1. ZrCl4 adsorbed on β-Si3N4(0001) with 6.0 NH2 and 6.0 NH per nm², coverage 0.67 per nm², intact: RPBE-D3//r²SCAN+rVV10 (remark: not checked against measurements) adsorption energy (negative if bound) -1.23 eV
2. tricarbonyl(2,3-dimethylbutadiene)ruthenium adsorbed on bare TiN(100), molecular adsorbate, areal density 0.86 nm⁻²: vdW-DF2 (remark: the same calculation in r2SCAN+rVV10 missed its lab check) adsorption energy (negative if bound) -1.03 eV
3. ZrCp(NMe2)3 adsorbed on Ru(0001), with a full layer of H in fcc hollows, molecular adsorbate, areal density 0.99 nm⁻²: rev-vdW-DF2 (remark: not checked against measurements; at best metastable, as a reacted form is lower in r2SCAN+rVV10) adsorption energy (negative if bound) -0.89 eV
4. SiMe3(OH) adsorbed on amorphous SiO2 with 4.1 OH per nm², molecular adsorbate, areal density 0.69 nm⁻²: ωB97M-V//r²SCAN+rVV10 (remark: the same calculation in r2SCAN+rVV10 missed its lab check; one small patch, and a learned potential made the glass; the surface is metastable, as it has a lower form) adsorption energy (negative if bound) -1.11 eV
5. ZnMe2 adsorbed on bare Co(0001), molecular adsorbate, areal density 1.19 nm⁻²: r²SCAN+rVV10 (remark: this method missed its lab check; at best metastable, as a reacted form is lower in r2SCAN+rVV10) adsorption energy (negative if bound) -1.07 eV
6. Ta(NtBu)(NEtMe)3 adsorbed on hydroxylated α-Al2O3(0001), with 15.3 bridging OH per nm², coverage 0.73 per nm², intact: r²SCAN+rVV10 (remark: not checked against measurements) adsorption energy (negative if bound) -1.14 eV
7. acetone adsorbed on bare θ-TaN(0001), ending in Ta, molecular adsorbate, areal density 1.12 nm⁻²: r²SCAN+rVV10 (remark: this method missed its lab check; the surface is metastable, as it has a lower form) adsorption energy (negative if bound) -3.10 eV
8. EtNH2 adsorbed on bare Ir(111), molecular adsorbate, areal density 0.98 nm⁻²: vdW-DF2 (remark: the same calculation in r2SCAN+rVV10 missed its lab check) adsorption energy (negative if bound) -1.15 eV
9. SiH2F2 adsorbed on the (131) surface of C54-phase TiSi2 with mixed Si/Ti termination (lattice parameters a < b < c): rev-vdW-DF2 (remark: this method missed its lab check; some starts fell apart, so it may be short-lived) adsorption energy (negative if bound) -1.26 eV, formation energy (against HF(g), SiH4(g) and H2(g)) -3.74 eV
10. AlMe2(OiPr) adsorbed on a free monolayer of MoS2, molecular adsorbate, areal density 0.72 nm⁻²: rev-vdW-DF2//r²SCAN+rVV10 (remark: not checked against measurements; counts from the monomer, though the vapour can be largely dimers) adsorption energy (negative if bound) -0.64 eV
11. Co(CO)3(NO) on an otherwise clean Rh(111) surface, molecular adsorbate, areal density 1.01 nm⁻²: rev-vdW-DF2 (remark: the same calculation in r2SCAN+rVV10 missed its lab check; at best metastable, as a reacted form is lower in r2SCAN+rVV10) adsorption energy (negative if bound) -3.20 eV
12. CH3CH2CH3 adsorbed on Si-terminated ZrSi2(021) (axes c < a < b): r²SCAN+rVV10//rev-vdW-DF2 (remark: the same calculation in rev-vdW-DF2 missed its lab check) adsorption energy (negative if bound) -0.31 eV, formation energy (against CH4(g) and H2(g)) 1.20 eV